r2SCAN predicts that Al-site W (W(Al)) in magnesium aluminate spinel [Fd-3m, cubic] has a W–O nearest-neighbour bond length for charge +2 of 1.92 Å, an off-center displacement of W (charge state +2) of 0.00 Å, a W–O nearest-neighbour bond length for charge +1 of 2.02 Å, an off-center displacement of W (charge state +1) of 0.00 Å, a W–O nearest-neighbour bond length for charge 0 of 2.11 Å and an off-center displacement of W (charge state 0) of 0.00 Å.